First-principles data

initially bare Ge(100), with buckled dimers (p(2×2)), after adsorbing 0.8 O per nm², 1.28 nm² cell
functional: rev-vdW-DF2//r²SCAN+rVV10
remark: a rebuilt layer, which a real surface needn't reach; r2SCAN+rVV10 missed its lab check on level shifts
shift of the vacuum level from the unmodified surface, relative to the potential deep in the slab: 0.05 eV

monoclinic ZrO2 (P21/c), Os on Zr's site, in its lowest form at each charge
functional: HSE
remark: the supercell may bias an open shell's anisotropy; not checked against measurements
dE_f/dε_∥ ((001) biaxial strain, tension positive, charge state -1, EF = E_VBM): 13 meV/%
slope of defect formation energy vs. tensile strain, uniaxial stress along [100], charge -1, Fermi level at the valence band edge: -41 meV/%

amorphous HfO2 film surface with an areal OH density of 6.7/nm², (cyclopentadienyl)tris(dimethylamido)hafnium adsorbed on a full inhibitor layer of butanethiol (bound by BuSH + OH* → C4H9S* + H2O; 3.3 per nm²), less one molecule per cell,, 1.19 nm² supercell
functional: transition-state theory on HSE06-D3(BJ)//r²SCAN+rVV10
remark: not checked against measurements; one patch of a glass that a learned potential made; with estimated vibrations
Arrhenius Ea for molecular desorption at 250 °C: 0.79 eV
lg(k_des/s⁻¹), molecular desorption, T = 150 °C: 9.7
lg(k_des/s⁻¹), molecular desorption, T = 250 °C: 11.5
lg(k_des/s⁻¹), molecular desorption, T = 350 °C: 12.7

bare (110) face of RuAl, surface Ru atom (bonded to H, 6 Al and 4 Ru, and to 2 C and Pt of the adsorbate; 0.5 Å above the adsorbate-free surface's top heavy atom) beside intact adsorbed Pt(MeCp)Me3, adsorbed at a surface density of 1.00 × 10¹⁴ per cm²
functional: RPBE ΔSCF on r²SCAN+rVV10 geometries
remark: its lab check passed, but had no case like this; partly dissociated, with a bond stretched by over 18%; at best metastable, as a reacted form is lower
binding energy offset of the ruthenium 3d5/2 photoemission peak from the substrate's own peak: 0.67 eV

a-InGaO (In:Ga = 1:5), O atom (bonded to 3 Ga; 3.33 Å from the defect) at an O vacancy holding two H (charge 0; as two H on metals; the missing O was bonded to 1 In and 3 Ga; nearest metals Ga at 2.1 Å, Ga at 2.1 Å, In at 2.3 Å, Ga at 2.8 Å and In at 3.5 Å)
functional: r²SCAN
remark: such values missed their lab check; a learned potential made the glass
¹⁷O quadrupolar coupling constant C_Q: 5.57 MHz
EFG tensor asymmetry: 0.13

zinc blende gallium(III) antimonide, Si in an interstitial position, best-case growth conditions for incorporation, μ_Si = 0 eV with the elemental standard state as zero
functional: r²SCAN+rVV10 with HSE06 band edges
remark: an unsure finite-size correction; a lower state may be missing; not checked against measurements
E_form at the VBM (q = +2): 2.52 eV
E_form at the VBM (q = +1): 3.07 eV
E_form at the VBM (q = 0): 3.71 eV
E_form at the VBM (q = -1): 4.57 eV
formation energy (EF = Eg/2): 3.40 eV

gaseous AuCl(PF3), name: chloro(trifluorophosphine)gold
functional: B2GP-PLYP-D3(BJ)//ωB97X-D3(BJ)
remark: not checked against measurements
IE_v: 10.37 eV
adiabatic ionization energy: 10.24 eV
electron affinity at the fixed neutral geometry: 0.25 eV
electron affinity (adiabatic): 0.96 eV
vertical photodetachment energy of the anion: 3.79 eV

zinc blende indium monophosphide, Ag-on-In substitution, charge state -2, free-carrier scattering neglected
functional: r²SCAN + T-matrix and Boltzmann transport
remark: this method missed its lab check on dopants that give free carriers; the defect's scattering is probably a little low; the change in the bonds probably reaches beyond the atoms calculated
defect concentration giving ΔκL/κL,0 = −10% at 300 K: 4.7e+18 cm^-3
defect concentration giving ΔκL/κL,0 = −50% at 300 K: 8.5e+19 cm^-3

polar orthorhombic (Pca21) Hf0.5Zr0.5O2 with Y on 6.25% of the cation sites and compensating vacancies on 1.56% of the O sites, stress-free, one quasi-random Hf15Zr15Y2O63 cell
functional: r²SCAN
remark: not checked against measurements
K_VRH: 207 GPa
VRH shear modulus: 103 GPa

clean Al0.5Ga0.5As(110), reaction Ga(CH3)3(g) → Ga(CH3)2* + CH3* (dissociative adsorption; Ga(CH3)2 goes to the As atom and CH3 to the Ga atom) at two bonded surface atoms (bare Ga and bare As), 1.36 nm² cell
functional: r²SCAN+rVV10
remark: this method missed its lab check on barriers; a lower path may exist; no saddle was found; one random arrangement of the alloy
reaction barrier referenced to the starting point of the path: 0.00 eV

a-GaZnO (Ga:Zn = 2:1), Ga atom (bonded to 5 O at 1.87 to 2.04 Å), quenched structure 2, no defects
functional: r²SCAN with semicore states
remark: such values missed their lab check; a learned potential made the glass
⁷¹Ga NMR quadrupolar coupling parameter C_Q: 10.6 MHz

gas-phase ion-pair formation e⁻ + Mg(NEt2)(OH) → Mg(OH)⁻ + NEt2⁺ (rearranged) + e⁻
functional: B2GP-PLYP-D3(BJ)//ωB97X-D3(BJ)
remark: not checked against measurements
thermodynamic threshold (T = 0 K): 7.01 eV

alpha-gallium mononitride, Mo-on-Ga substitution, most stable geometry for each charge state
functional: DD-r²SCAN
remark: not checked against measurements
minimum eigenvalue of the elastic dipole tensor P(q = +1), electron chemical potential at the VBM (positive for a defect that expands the host): 2.3 eV
second-largest principal value of the elastic dipole tensor Pij at q = +1 with the Fermi level at the valence band edge (positive sign for expansion): 8.4 eV
largest principal elastic dipole component, q = +1, Fermi level referenced to and set at the VBM (positive sign for lattice dilation): 8.4 eV

TiN(111), with a full layer of O in the places of the next N, after adsorbing 12.9 Cl per nm², 0.93 nm² surface cell
functional: r²SCAN+rVV10
remark: a rebuilt layer, which a real surface needn't reach
q_Cl from Bader charge analysis, averaged over added Cl with 1 Ti in the first coordination shell: -0.50 e
⟨d(Cl–Ti)⟩ for added Cl bonded to 1 Ti: 2.190 Å

the aqueous cleavage of the Ge-Ge bond of Ge(GeH3)2F-GeH3 (a cluster model of germanium) by water, 3 further explicit waters, in pure water, direct path with no adduct
functional: ωB97M-V/SMD//B3LYP-D4
remark: this method missed its lab check
Gibbs free energy of association of the separated reactants into the reactant complex at 25 °C: 17.3 kJ mol⁻¹
Gibbs energy of the transition state relative to the separated reactants (Ge-O forms, Ge-Ge breaks and H transfer, 25 °C): 151.5 kJ/mol
ΔG(separated reactants → product complex) at 25 °C: 12.6 kJ mol⁻¹

wurtzite aluminium nitride, C in an interstitial position, in the q = +2 charge state
functional: r²SCAN + T-matrix
remark: not checked against measurements; the defect's scattering is probably a little low; a weak resonance can come from the cell's size
resonant frequency of phonon–defect scattering: 3.7 THz

amorphous In-Ga oxide (In:Ga = 1:1), O atom (bonded to 2 In and 1 Ga; 2.73 Å from the defect) at an O vacancy holding one H (charge -1; as H on metal; the missing O was bonded to 4 In; nearest metals In at 2.1 Å, In at 2.3 Å, In at 2.3 Å, In at 2.6 Å and Ga at 3.1 Å)
functional: r²SCAN
remark: such values missed their lab check; a learned potential made the glass; it may ionize in a larger cell; metals trap two of the electrons, and in HSE06 such forms are almost never as stable as charge +1
¹⁷O quadrupolar coupling constant C_Q: 5.95 MHz
EFG tensor asymmetry: 0.23

a-GaZnO (Ga:Zn = 1:5), O atom (bonded to 4 Zn; 3.14 Å from the defect) at an O vacancy holding one H (charge -1; as H on metal; the missing O was bonded to 4 Zn; nearest metals Zn at 1.8 Å, Zn at 1.8 Å, Zn at 2.2 Å, Zn at 2.7 Å and Zn at 3.3 Å)
functional: r²SCAN
remark: such values missed their lab check; a learned potential made the glass; metals trap two of the electrons, and in HSE06 such forms are almost never as stable as charge +1
¹⁷O quadrupolar coupling constant C_Q: -3.38 MHz
EFG tensor asymmetry: 0.39

amorphous Ga-Zn oxide (Ga:Zn = 1:1), Zn atom (neighbours O at 1.93, 1.98, 1.99 and 2.04 Å; nearest metal Zn at 3.17 Å; 2.86 Å from the defect) at interstitial H (charge 0; as H on metal; nearest metals Zn at 1.7 Å, Zn at 2.4 Å, Ga at 2.6 Å, Zn at 2.9 Å and Ga at 3.0 Å)
functional: r²SCAN
remark: a learned potential made the glass; this form is never the stable one in HSE06
s-like net spin within the atom's PAW radius: -0.001 electrons
np↑ − np↓ within the atomic PAW sphere: -0.001 electrons
on-site d spin population (PAW sphere): 0.001 electrons

SiO2(101) (α-cristobalite, single SiOH: 4.9 nm⁻²), C atom (in C9H24HfN3O3; bonded to 3 H and N; one of 3 alike) of the adsorbed product of the step O-Hf(NEtMe)3* + O3 → O-Hf(NEtMe)2(NMeCHMe-OOOH)* (earlier: Hf(NEtMe)4 binds at O-H and loses NEtMe as HNEtMe), adsorbed at a surface density of 0.61 × 10¹⁴ per cm²
functional: PBEsol ΔSCF on r²SCAN+rVV10 geometries
remark: not checked against measurements; the product may have lower forms
XPS chemical shift of C 1s referenced to C bonded to 3 H and one N in TEMAHf vapor: 0.06 eV

gaseous Si3H8, name: trisilane
functional: binary-encounter-Bethe (BEB) theory on Hartree-Fock orbitals with an ωB97M-V threshold
remark: not checked against measurements
electron collisional ionisation rate coefficient in a Maxwellian plasma with kT_e = 2 eV: 3.3e-16 m³/s
electron collisional ionisation rate coefficient in a Maxwellian plasma with kT_e = 3 eV: 2.9e-15 m³/s
electron collisional ionisation rate coefficient in a Maxwellian plasma with kT_e = 5 eV: 2e-14 m³/s
electron collisional ionisation rate coefficient in a Maxwellian plasma with kT_e = 10 eV: 1e-13 m³/s

AlH2(N(CH3)3)* → AlH2* + N(CH3)3* on the Co(0001) surface
functional: rev-vdW-DF2
remark: this method missed its lab check; only an estimate, as no saddle converged; a reactant or product has no intact minimum; further bonds break past the saddle
activation energy from the adsorbed reactant: 1.44 eV

tetragonal rutile tin(IV) oxide, Cd-on-Sn substitution
functional: G0W0@r²SCAN + r²SCAN relaxation energies
remark: the host's gap may be too narrow; the carriers probably lie mostly on the host's atoms; not converged with the cell's size; not checked against measurements
(-1/-2) defect level above the top of the valence band: 1.43 eV

amorphous 1:1:2 indium-gallium-zinc oxide, Ga atom (bonded to 4 O; 3.39 Å from the defect) at an O vacancy (charge 0; the missing O was bonded to 1 In and 2 Ga; nearest metals Ga at 1.5 Å, Ga at 1.6 Å, In at 2.3 Å, Zn at 3.1 Å and Ga at 3.4 Å)
functional: LAK on r²SCAN geometries
remark: such values missed their lab check; a learned potential made the glass
⁷¹Ga NMR quadrupolar coupling parameter C_Q: 18.6 MHz

sylvanite AgAuTe4, crystal structure from r2SCAN, cell edges b, a, c in order of increasing length
functional: LAK
remark: without dispersion, so weakly bound layers or chains may lie too far apart; its Fermi surface is small, so slight doping could change this greatly; it has a gap, or nearly one, in some functional, so may be no metal
ρ·λ (constant-MFP model, with ρ taken as 3/Tr σ): 2490 ×10⁻¹⁶ Ω m²

wurtzite AlN with Hf on 6.25% of the cation sites and compensating vacancies on 2.08% of the cation sites, (0001) film at -1% biaxial strain, one quasi-random Al44Hf3N48 cell, single domain
functional: DFT-LDA
remark: the same calculation in r2SCAN+rVV10 missed its lab check
effective thin-film piezoelectric coefficient d33,f (substrate-clamped, along the surface normal): 4.78 pm/V

Ru(0001) with one Ru atom 4.2 Å below the surface replaced by Zr
functional: RPBE on rescaled rev-vdW-DF2 geometries
remark: the same calculation in rev-vdW-DF2 missed its lab check on pure metals
E_sub (Zr replacing Ru, solid Zr and Ru as references): -0.22 eV

ordered inverse spinel dizinc stannate (P4122, No. 91), Ge-on-Zn substitution, substitutional 4a site bonded to 6 O, mean bond length at the site 2.13 Å, atoms exchanged with the pure elemental phases
functional: r²SCAN with HSE06 band edges
remark: a lower state may be missing; not checked against measurements
formation energy (EF = Eg/2): -1.42 eV
preferred defect charge q with the electron chemical potential at mid-gap: 2 e

gaseous BH(OEt), name: ethoxohydridoboron
functional: PBE0-D3(BJ)//ωB97X-D3(BJ)
remark: not checked against measurements
IE_v: 7.93 eV
adiabatic ionization energy: 6.28 eV
electron affinity (adiabatic): -0.02 eV
vertical photodetachment energy of the anion: 0.26 eV

gaseous SiF3(OMe), name: trifluoro(methoxy)silane
functional: binary-encounter-Bethe (BEB) theory on Hartree-Fock orbitals with an ωB97M-V threshold
remark: not checked against measurements
electron-impact TICS at 15 eV: 0.222 Å²
electron-impact TICS at 20 eV: 1.02 Å²
electron-impact TICS at 30 eV: 3.72 Å²
electron-impact TICS at 50 eV: 6.75 Å²
electron-impact TICS at 70 eV: 8.00 Å²
electron-impact TICS at 100 eV: 8.53 Å²

the reaction Ta(CH3O)(NH)* → Ta(CH3O)N* + H* on N-terminated ε-TaN(10-11)
functional: r²SCAN+rVV10//rev-vdW-DF2
remark: the same calculation in rev-vdW-DF2 missed its lab check
activation energy from the adsorbed reactant: 0.80 eV

Cl_ad on free-standing ML β-As
functional: r²SCAN+rVV10
remark: not checked against measurements
uncharged-defect formation energy (μ from Cl2 gas): -0.32 eV